First-principles data

| Compound | Symmetry | System | Method | Result |
|---|---|---|---|---|
| CsCl-type ruthenium monosilicide | - | Pt(Ru) defect, sublattice concentration 1/16 | r2SCAN | lattice constant a 2.924 Å; mean distance from the doped site to its 8 nearest neighbours 2.592 Å; change in volume per atom 1.039 % |
| ordered Si0.25Ge0.75C | Cm, No. 8 | - | r2SCAN | lattice constant a 11.85 Å; lattice constant b 3.185 Å; lattice constant c 5.516 Å; β of the conventional cell 117.7 ° |
| CaIrSn | P31m | In substituting for Sn, 1 in 9 | r2SCAN | lattice constant a 7.207 Å; lattice constant c 4.287 Å; mean distance from the doped site to its 12 nearest neighbours 3.121 Å; change in volume per atom 0.143 % |
| Cd2ZnSeTe2 | Cmc21, No. 36 | - | HSE06 | lattice constant a 13.39 Å; lattice constant b 7.660 Å; lattice constant c 7.216 Å; density 5.604 g/cm³; mean distance to the nearest neighbour 2.608 Å; shortest distance between two atoms 2.484 Å |